Computed values

TaRu5 (space group P4/mmm, tetragonal), cell parameters taken from TaCu5 / DFT-LDA / electronic DOS in a window of about ±0.2 eV centered on the Fermi energy 1.049 states/eV per atom
Sc4TiVPd6 (space group C2/m) / r2SCAN meta-GGA (remark: doubtful) / D_calc 7.433 g/cm3 / mean nearest-neighbour (NN) spacing 2.734 Å / lattice parameter a 8.967 Å / cell parameter along the b axis 6.709 Å / c lattice constant 7.156 Å / lattice parameter β (conventional cell) 107.8 degrees
GaHBr (space group Immm, orthorhombic) / r2SCAN meta-GGA / enthalpy of formation -0.38 eV per atom
Cs2RbKH4 (space group Cmmm) / r2SCAN meta-GGA / enthalpy of formation -0.24 eV per atom